Computed values

Task: estimate the rev-vdW-DF2//r2SCAN+rVV10 result for the reaction O-H* + Hf(NMe2)4 → O-Hf(NMe2)3* + HNMe2 (Hf(NMe2)4 = tetrakis(dimethylamido)hafnium) at a full inhibitor layer of (dimethylamino)trimethylsilane (bound by SiMe3(NMe2) + H* → SiC3H9* + C2H7N; 3.4 per nm²), less one molecule per cell, on amorphous InGaZnO4 with 6.9 OH per nm² (1.16 nm² cell) (remark: not checked against measurements; one patch of a glass that a learned potential made; the slab has a lower form).
Answer: transition-state energy (relative to the separated reactants) 0.58 eV, activation barrier (from the adsorbed state) 1.27 eV, shift of the transition-state energy by the inhibitor (inhibited less uninhibited surface, each at its best site) 2.21 eV, reaction energy (from the separated reactants to the adsorbed products) -0.06 eV and reaction energy (from the separated reactants to the separated products) -0.24 eV

Q: What does PBE0-D3(BJ) on r2SCAN+rVV10 geometries give for the reaction Si-O + HF → Si-F + H-O of one molecule with one Si-O bond in SiO2 (amorphous) (for one representative 1.62 Å Si–O bond, attacked Si coordinated by 4 O, leaving O by 2 Si, Si–O–Si angle 128°) (remark: barely checked against measurements; a learned potential made the glass; probably about 0.2 eV too low, to judge by coupled cluster on molecules)?
A: The transition-state energy (relative to the free gas and the empty glass) is 1.05 eV and the activation barrier (from the molecule's lowest state beside the bond) is 1.29 eV.